DFT results

Task: estimate the r2SCAN result for trigonal Rh₂PtGa₂ in P-3m1.
Answer: perceptual lightness L* 78, CIELAB a* -1, b* 2 and C* 3